DFT results

compound & space group & case & method & E$_{vac}$ − E$_{CBM}$ [eV] \\
\hline
B$_4$CO$_4$ & #82 & (110) slab, 16.1-Å-thick slab & HISS & 1.97 \\